Simulation summary

LDA+U run on MnCoF4 (space group Cmmm, No. 65), -0.8% uniaxial strain parallel to [100] (remark: doubtful: it includes the strain energy of another functional's geometry) finished: E_strain = 0.049 meV/atom
PBE run on HfNiSi2 (space group Pmn21), +0.5% biaxial strain in the (001) plane finished: density of states within about 0.2 eV of the Fermi energy = 0.293 states/eV per atom